First-principles data

compound  system  theory  remark  bond length N-C [Å]  bond length N-Hf [Å]  height above the adsorbate-free surface's top heavy atom [Å]
α-cristobalite SiO2 (101) with silanol number α_OH = 4.9 nm⁻² (single silanols)  N atom (in C6H19HfN4; bonded to 2 C and Hf; one of 2 alike) of the adsorbed product of the step O-Hf(NEtMe)3* + N2H4 → O-Hf(NEtMe)2(NHNH2)* + HNEtMe (earlier: Hf(NEtMe)4 binds at O-H and loses NEtMe as HNEtMe), surface coverage 0.61 nm⁻²  r2SCAN+rVV10  the product may have lower forms  1.45  2.03  2.3